Crystal, Symmetry, System, Method, Remark, Result
Σ55 (9-52)[11-2] symmetric tilt grain boundary in fcc Ir, -, -, r2SCAN meta-GGA, this method missed its lab check, grain boundary energy 1.882 J/m²; excess volume per area 0.39 Å
N_O in amorphous In-Ga-Zn-O (In:Ga:Zn = 2:1:1), -, "O site with d(O–Ga) = 1.87 Å and d(O–In) = 2.10, 2.25 Å in the defect-free cell", HISS, "a learned potential made the glass; not checked against measurements, and a related check on crystals missed; a single hole may be bound too weakly; one site in one model", transition level below conduction band (+1/0) 1.03 eV; transition level below conduction band (0/-1) 0.89 eV; transition level above valence band (+1/0) 2.24 eV; transition level above valence band (0/-1) 2.37 eV
CH2CHCCH(ads) → CHCHCCH(ads) + H(ads) on the Ru(10-15) surface, -, -, optB88-vdW//rev-vdW-DF2, the same calculation in rev-vdW-DF2 missed its lab check, activation barrier from the adsorbed reactant 0.56 eV; energy of the transition state relative to the gas-phase reactant -3.38 eV
β-Si3N4(0001) with surface group densities of 6.0 nm⁻² for NH2 and 6.0 nm⁻² for NH, -, "etch step (*N)2(*NH)Si(OCH3) + H2O(g) → (*N)2Si(OCH3)(OH)···*NH2 (H2O adding across the Si-N back bond (to *NH)), 1.50 nm² surface cell", transition-state theory on rev-vdW-DF2//r2SCAN+rVV10, r2SCAN+rVV10 missed its lab check on barriers, "log10 of the rate of crossing the barrier in s⁻¹ (from the gas at 1 Torr, per free site, 25 °C) -21.2; log10 of the rate of crossing the barrier in s⁻¹ (from the gas at 1 Torr, per free site, 250 °C) -11.5; log10 of the rate of crossing the barrier in s⁻¹ (from the gas at 1 Torr, per free site, 600 °C) -6.2; log10 of the rate constant of crossing the barrier in s⁻¹ (from the adsorbed state, 25 °C) -18.3; log10 of the rate constant of crossing the barrier in s⁻¹ (from the adsorbed state, 250 °C) -5.6; log10 of the rate constant of crossing the barrier in s⁻¹ (from the adsorbed state, 600 °C) 1.2"
bond scission in adsorbed SiI3 yielding SiI2* + I* on the Si/Ti-terminated (131) plane of the C54 polymorph of TiSi2 (Miller indices for a < b < c), -, -, RPBE//rev-vdW-DF2, "the path may rise further; the barrier may be far too high, as the path may not begin at the reactant's lowest pose; only an estimate, as no saddle converged; further bonds break past the saddle", activation barrier from the adsorbed reactant 0.31 eV
180° domain wall on the (21-30) plane in wurtzite GaN, -, "IDB* structure, kink-kink separation 2.5 cells, kink-mediated wall motion using the existing kinks, ε_biax = +4% (⊥ polar axis)", r2SCAN+rVV10, not checked against measurements, wall energy 303.1 mJ/m²; barrier for the whole wall to move one step 157.6 mJ/m²; field that removes the barrier for the whole wall to move at 0 K 21 MV/cm; change in polarization across the wall 240.5 μC/cm²
"TiN (100), bare", -, "tetrakis(dimethylamido)hafnium adsorbed on a full inhibitor layer of 3-hexyne (bound by hexyne → C6H9* + ½ H2; 2.8 per nm²), less one molecule per cell,, 1.78 nm² supercell", transition-state theory on r2SCAN+rVV10, not checked against measurements; its electronic state is in doubt; with estimated vibrations, Arrhenius activation energy of molecular desorption (250 °C) 0.94 eV; log10 of the prefactor of molecular desorption in s⁻¹ (250 °C) 19.1; log10 of the rate constant of molecular desorption in s⁻¹ (150 °C) 7.9; log10 of the rate constant of molecular desorption in s⁻¹ (250 °C) 10.1; log10 of the rate constant of molecular desorption in s⁻¹ (350 °C) 11.5
"one Bi adatom on unsupported graphene with a hexagonal hexavacancy, one whole carbon ring taken out", -, -, rev-vdW-DF2 on r2SCAN+rVV10 geometries, not checked against measurements; the top is a crossing of two electronic states; assumes that the spin changes freely; leaving the opening costs more, barrier to pass through the sheet from where it lands 0.49 eV
Hf0.5Zr0.5O2 (Pca2₁) doped with Ti at 6.25% of the cation sublattice, -, "(111) layer, -2% biaxial strain, one quasi-random Hf15Zr15Ti2O64 structure, lowest polarization-inversion path found with no constraint on the path, 32 formula units", DFT-LDA, not checked against measurements, switching barrier 25.3 meV per formula unit
baddeleyite (zirconia), -, Ge_Zr center, r2SCAN meta-GGA, -, "distance from the Ge atom to its nearest neighbour, O (charge +2) 1.85 Å; displacement of the Ge atom from the lattice site (charge +2) 0.44 Å; distance from the Ge atom to its nearest neighbour, O (charge 0) 1.87 Å; displacement of the Ge atom from the lattice site (charge 0) 0.22 Å; distance from the Ge atom to its nearest neighbour, O (charge -2) 1.93 Å; displacement of the Ge atom from the lattice site (charge -2) 0.28 Å"
amorphous In-Ga-Zn-O (In:Ga:Zn = 1:1:2), -, "Ga atom (bonded to 4 O; 3.85 Å from the defect) at an O vacancy holding one H (charge -1; as H on metal; the missing O was bonded to 2 In and 2 Zn; nearest metals In at 1.7 Å, Zn at 1.9 Å, Zn at 2.0 Å, Zn at 2.6 Å and Zn at 3.3 Å)", LAK on r2SCAN geometries, "such values missed their lab check; a learned potential made the glass; it may ionize in a larger cell; metals trap two of the electrons, and in HSE06 such forms are almost never as stable as charge +1; includes a lasting rearrangement of the glass", quadrupole coupling C_Q of ⁷¹Ga 22.0 MHz
ordered Hf0.5Zr0.5O2, "Pc, monoclinic", "Ge_Hf center, polar orthorhombic phase, Hf and Zr in alternate (001) planes, charge -1, spin 1/2, about C1 symmetry, nucleus: Hf with 7 O at 2.07 to 2.26 Å, 3.49 Å from the atom with the most spin", r2SCAN on HSE06 geometries, this charge is never the stable one, net spin on the atom (in its Voronoi cell) 0.007 electrons
bixbyite In2O3, Ia-3, "vacancy of O next to interstitial H, in its lowest form at each charge", HSE06 hybrid DFT, the pair may not be bound; not checked against measurements, "slope of the formation energy with tensile biaxial strain in the (001) plane (charge +3, Fermi level at the valence band top, minimum over orientations) -113 meV/%; slope of the formation energy with tensile biaxial strain in the (001) plane (charge +3, Fermi level at the valence band top, maximum over orientations) -81 meV/%; slope of the formation energy with tensile strain under uniaxial stress along [110] (charge +3, Fermi level at the valence band top, minimum over orientations) -59 meV/%; slope of the formation energy with tensile strain under uniaxial stress along [110] (charge +3, Fermi level at the valence band top, maximum over orientations) -13 meV/%"
silicon, -, "In_Si-Fe_i complex, charge 0, spin 3/2, about C2v symmetry, nucleus: Si with 4 Si at 2.35 to 2.36 Å, 4.57 Å from the atom with the most spin, mean of 2 alike", DD-PBE0 on HSE06 geometries, the isotropic part lacks core polarization, isotropic ²⁹Si hyperfine coupling a -3.65 MHz; axial ²⁹Si hyperfine coupling b (A∥ = a + 2b) -0.37 MHz
"o-HfO2 (Pca2₁, polar)", -, "(101)-oriented layer strained biaxially by -1%, whole-crystal polarization flip where former spacer layers turn polar and former polar layers turn into spacers", GGA-PBEsol, not checked against measurements, switching barrier 59.3 meV per formula unit; spontaneous polarization (half the charge switched along c) 56.4 μC/cm²
gas-phase dissociation Cu(OMe)⁻ → Cu + OCH3⁻, -, -, ωB97M-V//ωB97X-D3(BJ), not checked against measurements, dissociation energy at 0 K 2.00 eV
the gas-phase dissociation Mo(CO)4(SMe2) → Mo(CO)3(SMe2) + CO, -, -, PBE0-D3(BJ)//ωB97X-D3(BJ), not checked against measurements, bond dissociation energy at 0 K 1.75 eV
adlayer of MoCp on Si-terminated Mo3Si(110), -, surface cell area 2.03 nm², rev-vdW-DF2, "not checked against measurements; a forced packing, past saturation", "mean formation energy per adsorbate (4.4 per nm², against Mo(s), CH4(g) and H2(g)) 5.30 eV; mean formation energy per adsorbate (5.9 per nm², against Mo(s), CH4(g) and H2(g)) 6.00 eV"
"Si0.5Ge0.5(100) with each Si–Ge dimer capped by OH at Si and H at Ge, alternating sides along the row", -, "etch step (*Ge)(*GeH)(*Si)Si(OH) + HCl(g) → (*Ge)(*GeH)SiCl(OH) + *SiH (HCl breaking the Si-Si back bond), 1.22 nm² surface cell, reaction at Si breaking its 2.36 Å bond, initial-state bond distances 1.66 Å (O), 2.36 Å (Si), 2.40 Å (Ge) and 2.47 Å (Ge)", r2SCAN+rVV10, this method missed its lab check on barriers; a lower path may exist; one random arrangement of the alloy, activation barrier (from the adsorbed state) 1.36 eV; transition-state energy (relative to the separated reactants) 0.87 eV; reverse barrier 1.52 eV
amorphous InGaZnO4 (cooled at 270 K/ps), -, "O atom (bonded to 2 In and 3 Zn; to 1 In and 3 Zn without the defect; 1.83 Å from the defect) at interstitial H (charge -1; as a hydroxyl; nearest metals Zn at 2.2 Å, Zn at 2.3 Å, In at 2.5 Å, In at 2.6 Å and In at 2.7 Å)", r2SCAN meta-GGA, "not checked against measurements; a learned potential made the glass; metals trap two of the electrons, and in HSE06 such forms are almost never as stable as charge +1; includes a lasting rearrangement of the glass; without the cell's charged background, about 0.2 eV higher per unit of positive charge; with the core hole its sign may differ", initial-state O 1s binding-energy shift (relative to its element's mean in the defect-free film) -0.38 eV; initial-state O 1s binding-energy shift (relative to the same atom without the defect) -0.09 eV
"SiGe:C (F-43m, N_C = 7.3×10²⁰ cm⁻³, 3.12% of Si sites)", -, "ordered alloy, periodically repeated neutral dopants, lattice constants fixed at the undoped r2SCAN values, no SOC", r2SCAN meta-GGA, the same calculation in HSE06 missed its lab check; other states lie between the host-like edges, computed change in the band gap on doping (between the host-like band edges) -0.005 eV
the aqueous cleavage of the Si-O bond of Si(CH2Cl)(OH)2-OSiH3 (a cluster model of a low-k film or a silane's monolayer) by HF, -, "3 further explicit waters, etchant at 1 mol/L, associative path", PBE0-D3(BJ)/SMD//B3LYP-D4, this method missed its lab check, "Gibbs energy of the reactant complex relative to the separated reactants (25 °C) 13.7 kJ/mol; Gibbs energy of the first transition state relative to the separated reactants (Si-F forms and 2 H transfers, 25 °C) 55.7 kJ/mol; Gibbs energy of the first intermediate relative to the separated reactants (adduct, 25 °C) 53.4 kJ/mol; Gibbs energy of the second intermediate relative to the separated reactants (adduct, 25 °C) 49.7 kJ/mol; Gibbs energy of the product complex relative to the separated reactants (25 °C) 12.6 kJ/mol"
"breaking of the silicon–oxygen bond of SiF3-OSi(OH)3, a cluster mimicking SiO2, by the F⁻ anion with the NH4⁺ cation in water", -, associative route in 1 M pre-associated etchant with 3 extra explicit solvent waters, LC-ωPBE-D3(BJ)/SMD//B3LYP-D4, "this method missed its lab check; in ωB97M-V/SMD it lies below a neighboring minimum, so is no barrier from that side", "Gibbs energy of the third transition state relative to the separated reactants (2 H transfers, 25 °C) -2.6 kJ/mol; Gibbs energy of the fourth transition state relative to the separated reactants (H transfer, 25 °C) -1.7 kJ/mol"
the gas-phase dissociative electron attachment e⁻ + SiHBr2I → SiBr2I⁻ + H, -, -, ωB97M-V//ωB97X-D3(BJ), not checked against measurements, thermochemical threshold energy at 0 K 0.42 eV
amorphous Al2O3 sandwiched between Mo(110) electrodes with 6.2 additional O atoms/nm², -, O atom (bonded to 3 Al at 1.74 to 1.92 Å; 3.1 Å from the defect's centre; 3.5 Å into the amorphous Al2O3 from the electrode's outer plane) at interstitial N (1.3 Å outside the electrode's outer plane) in a stack, r2SCAN ΔSCF, "atoms' shifts narrowly missed their lab check; one small model of the interface; the stack has a lower, rebuilt form; includes a wider rearrangement of the stack; the oxide's binding energies are probably too high", "core-level O 1s binding energy (from the Fermi level, calibrated to one measured line) 531.58 eV"
amorphous SiO2 surface bearing 4.1 OH groups per nm², -, "H2 adsorbed on a full inhibitor layer of HCOOH (bound by HCOOH + OH* → CHO2* + H2O; 4.1 per nm²), A = 1.45 nm², P = 10 Pa", transition-state theory on r2SCAN+rVV10, this method missed its lab check on layers' densities and losses; one patch of a glass that a learned potential made; the slab has a lower form, "log10 of the equilibrium fractional coverage by the intact molecule, ignoring reactions (250 °C) -7.7"
ZrCuGa, "P6_3/mmc, hexagonal", relaxed using the r2SCAN functional, PBEsol + Boltzmann transport with a constant mean free path, the same calculation in r2SCAN missed its lab check; the lattice has imaginary phonons at 295 K in one or more functionals, ordinary weak-field Hall coefficient at 295 K (negative if electron-like) (field along a) 0.870 ×10⁻¹⁰ m³/C; ordinary weak-field Hall coefficient at 295 K (negative if electron-like) (field along c) 4.60 ×10⁻¹⁰ m³/C; ordinary weak-field Hall coefficient at 295 K (negative if electron-like) (averaged over directions) 2.11 ×10⁻¹⁰ m³/C
Si-terminated PtSi(011) with one Pt atom 1.0 Å below the surface replaced by Mg, -, "b < a < c setting, Mg relaxes off-site", rev-vdW-DF2, this method missed its lab check on pure metals, "substitution energy (Mg taken from solid Mg, Pt returned to solid Pt) 0.62 eV; segregation energy (from the like site 4.0 Å deep, negative if this site is favored) -0.92 eV"
bare α-Al2O3(0001), -, "N atom (bonded to 2 H and N) of intact adsorbed N2H4, coverage 0.73 per nm²", PBEsol ΔSCF on r2SCAN+rVV10 geometries, -, "core-level N 1s binding energy (from the vacuum level of the adsorbate-free surface, calibrated to one measured line) 405.81 eV"
Sr-doped polar orthorhombic Hf0.5Zr0.5O2 (Pca2₁) with Sr on 6.25% of cation sites and charge-compensating vacancies on 3.12% of O sites, -, "film orientation (111), +2% biaxial strain, Hf15Zr15Sr2O62 simulation cell, one quasi-random structure", r2SCAN+rVV10, -, effective coordination number of Sr 6.3; mean bond length of Sr 2.474 Å; effective coordination number of Hf 6.5; mean bond length of Hf 2.134 Å; effective coordination number of Zr 6.3; mean bond length of Zr 2.144 Å
gaseous ZrF2(OH)⁻, -, anion of: difluoro(hydroxo)zirconium, ωB97M-V//ωB97X-D3(BJ), -, ground-state spin multiplicity 1
copper cobalt sulfide, "Fd-3m, cubic", relaxed using the r2SCAN functional, GGA-PBEsol, -, mean Fermi velocity 2.09 ×10⁵ m/s